Computed values

| formula | symmetry | theory | remark | B$_{0}$ [GPa] |
|---|---|---|---|---|
| Ti$_{5}$Ru$_{4}$Ga | P4/mmm | PET-OMat-S (machine-learned potential) | - | 180 |
| FeCo$_{4}$Al$_{3}$ | P4/mmm | r2SCAN | - | 191 |
| YAgIn$_{5}$ | P4/mmm | PET-OMAD-S (machine-learned potential) | - | 58 |
| TaNb$_{2}$Si$_{2}$ | P4/mbm | PBEsol | - | 212 |
| Hf$_{3}$TiCr$_{2}$Ir$_{2}$ | I4mm | MACE-MPA-0 (machine-learned potential) | - | 154 |
| MgScNiCu | F-43m | PBEsol | - | 99 |
| Hf$_{2}$VN$_{2}$ | C2/m | PBEsol | - | 231 |
| CsK$_{2}$OsO$_{4}$ | I-4m2 | PBEsol | - | 36 |
| Cr3Si-type Ta$_{3}$Si | - | PBEsol | - | 211 |
| GdPd2SiGe | Cmcm | SevenNet-0 (machine-learned potential) | - | 117 |
| Cr$_{2}$CoIrC | C2/m | SevenNet-l3i5 (machine-learned potential) | - | 240 |
| FePt2Pd2Ni3 | P2/m | MACE-MPA-0 (machine-learned potential) | - | 199 |
| BaAu3TlIn2 | Pm | PBEsol | - | 67 |
| Ca$_{3}$Ga$_{2}$O$_{6}$ | I4/mmm | SevenNet-0 (machine-learned potential) | - | 125 |
| Hf$_{2}$ZrSnS$_{8}$ | Pm | PET-OMAD-S+D3(BJ) (machine-learned potential) | - | 46 |
| SrIn$_{2}$P$_{2}$ | R-3m | PBEsol | - | 56 |
| ordered Mo$_{0.75}$W$_{0.25}$ | Fm-3m | r2SCAN | - | 284 |
| AgCu$_{3}$Au$_{4}$Sn$_{4}$ | C2/m | MACE-MPA-0 (machine-learned potential) | - | 75 |
| Mg$_{3}$PdAl$_{3}$SnGe | P-6 | MACE-MPA-0 (machine-learned potential) | - | 69 |
| ScRu2Ga2 | P4/mbm | MACE-MPA-0 (machine-learned potential) | doubtful: the cell is unstable against strain in DFT | 166 |
| TiCoAl$_{2}$ | R3m | EAM (force field) | doubtful: it relaxed to a cell whose proportions differ from the given one's by over 8% | 91 |
| Rb$_{2}$KAg$_{3}$C$_{6}$ | C2/m | MACE-MPA-0 (machine-learned potential) | - | 34 |
| ordered Ag$_{8}$Si$_{0.5}$Ge$_{0.5}$ | C2/m | PET-OMat-S (machine-learned potential) | - | 87 |
| Mo$_{3}$RuN$_{4}$ | P-6m2 | PET-OMat-S (machine-learned potential) | - | 322 |
| BaAu$_{6}$Ge | R-3m | PBEsol | - | 95 |
| Zr6GaBi2 | P-62m | r2SCAN | - | 108 |
| KReCl4F2 | I4/mmm | SevenNet-0 (machine-learned potential) | - | 9 |
| YLuBiSbO$_{8}$ | C2 | r2SCAN | - | 153 |
| Zr$_{4}$Ni$_{8}$AlGaSb$_{2}$ | C2/m | PBEsol | - | 165 |
| Hf$_{2}$Zr$_{2}$Ni$_{3}$As$_{8}$ | P-4m2 | MACE-MPA-0 (machine-learned potential) | - | 134 |
| ordered GaTe$_{0.5}$S$_{0.5}$ | Cm | PET-OMAD-S+D3(BJ) (machine-learned potential) | - | 36 |
| Hg$_{2}$MgZnSe$_{4}$ | I-4 | PET-OMat-S (machine-learned potential) | - | 45 |